With MS-B86bl, we obtain for platinum on the nickel site (Pt_Ni) in chromium nickel boride Cr2NiB2 (space group Immm, orthorhombic) (1 in 7) a D(E) averaged from about 0.4 eV below to about 0.4 eV above EF of 0.608 states/eV per atom.
With GGA-PBEsol, we obtain for the (100) surface of Lu2Cu2In (space group P4/mbm) (7.2 Å film) a surface energy σ of 1.52 J/m2.
With GGA-PBEsol, we obtain for the hafnium aluminum silicide Hf2AlSi2 (space group Immm, orthorhombic) (remark: without LO-TO splitting) a top zone-centre optical mode of 452 cm^-1.
With r2SCAN+rVV10, we obtain for palladium on the rhodium site (Pd_Rh) in intermetallic Mg2RhSn (space group P6_3/mmc, hexagonal) (1 in 8) a D(E) averaged from about 0.4 eV below to about 0.4 eV above EF of 0.327 states/eV per atom.
With HSE, we obtain for boron on the carbon site (B_C) (site 2 of 4) in Si3C2Sn (space group P3m1, trigonal) (1 in 12) (remark: doubtful: it includes the strain energy of another functional's geometry) a substitution energy E_sub of -1.14 eV.
With HSE, we obtain for the cesium bismuth niobium oxide CsBiNb2O7 (space group Pmc2_1, orthorhombic) a computed largest gap near EF of 3.963 eV and a computed HOMO-LUMO energy gap ΔEHL of 3.963 eV.
Calculations on AuTlBr4 (space group C2/m) with SG4 yield an electron band mass of 0.65 mₑ.
Calculations on a neutral missing bromine atom (v_Br) in Ti2Cl3Br3 (space group P-62m, hexagonal) (24-atom cell, from the pure elements) with optB88-vdW yield a defect formation enthalpy ΔHf of 3.23 eV.